When the reaction MoO2Cl2 → MoO2Cl* + Cl* at a full inhibitor layer of aniline (bound by aniline → C6H6N* + ½ H2; 2.7 per nm²), less one molecule per cell, on clean W(110) surface (1.48 nm² cell) is calculated with r2SCAN+rVV10 (remark: not checked against measurements), the ΔE‡ relative to the separated reactants is -5.30 eV, the activation barrier from the adsorbed state is 0.43 eV and the energy of the adsorbed products relative to the separated reactants is -5.44 eV.
When the reaction [C6H4N3]* + HfCp(NMe2)3 → NMe2* + [C6H4N3]Hf(C5H5)(NMe2)2* (HfCp(NMe2)3 = (cyclopentadienyl)tris(dimethylamido)hafnium) at a full inhibitor layer of benzotriazole (bound by benzotriazole + OH* → C6H4N3* + H2O; 4.2 per nm²) on amorphous HfO2 with 6.7 OH per nm² (1.19 nm² cell) is calculated with optB88-vdW//r2SCAN+rVV10 (remark: not checked against measurements; a higher saddle may lie on the way; from a constrained structure, not a true saddle; one patch of a glass that a learned potential made), the ΔE‡ relative to the separated reactants is 1.64 eV and the activation barrier from the adsorbed state is 2.83 eV.